First-principles data

MgCd2Hg2Te5 (I-4m2); AM05 (remark: without LO-TO splitting); highest zone-center phonon frequency: 274 cm-1
Sc$_{4}$SiSe$_{3}$ (I4/mmm, tetragonal), +1% [100] uniaxial strain; DFT (r2SCAN) (remark: without LO-TO splitting); highest zone-center phonon frequency: 368 cm-1